Calculated properties

## amorphous In-Ga-Zn-O (In:Ga:Zn = 3:2:1), Ga atom (bonded to 5 O; to 4 O without the defect; 2.62 Å from the defect) at interstitial H (charge -1; as a hydroxyl; nearest metals Zn at 2.6 Å, Ga at 2.6 Å, In at 2.8 Å, Ga at 2.9 Å and Zn at 3.3 Å)
HSE06 on r²SCAN geometries results
remark: such values missed their lab check; a learned potential made the glass; metals trap two of the electrons, and in HSE06 such forms are almost never as stable as charge +1; includes a lasting rearrangement of the glass
quadrupole coupling C_Q of ⁷¹Ga: 10.3 MHz

## the fourth transition state in the aqueous cleavage of the Si-N bond of SiF3-N(SiH3)2 (a cluster model of silicon nitride) by HF with HCl, 3 further explicit waters, etchant at 1 mol/L, its parts already together, associative path; at this point: Si-N breaks
B3LYP-D4/C-PCM results
Si-N distance (bond to the leaving group): 3.467 Å
magnitude of the imaginary frequency: 45 cm-1